Calculated properties

[r2SCAN] AlBiS2 (aluminum bismuth sulfide) (C2/m), Sn_{Al} defect, 1 in 8 (remark: doubtful): substitution energy = 2.39 eV
[BEEF-vdW] L12 Cu3Pt, Ca_{Pt} defect, 1 in 8: density of states within about 0.4 eV of the Fermi level = 0.345 states/eV per atom
[r2SCAN+SOC] InGa5Sb6 (indium gallium antimonide) (R3), Ga_{i}⁰ defect, 24-atom cell, from the pure elements (remark: doubtful: it includes the strain energy of another functional's geometry): formation energy = 1.79 eV
[PBEsol] intermetallic CuAl4 (I4/mmm), O_{i}⁰ defect, 25-atom cell (remark: doubtful: the k-mesh, or the interpolation on it, may be too coarse): density of states within about 0.4 eV of the Fermi level = 0.318 states/eV per atom
[r2SCAN] Cu2S4SiSr (I-42m): hole mass (harmonic mean over directions) = 0.749 m_e
[LDA] AsCuIn2Se2(100) surface (I-4m2), 8.4 Å film: calculated band gap = 0.24 eV
[PET-MAD-S 1.6 (machine-learned potential)] Pt2Zn3Sn2 (P63/mmc), neutral Pt vacancy (11-fold site), 42-atom cell, from the pure elements: formation energy = 2.40 eV
[SCAN0] AgCd2Cu3Ge2S4Se4 (C2): calculated band gap = 2.05 eV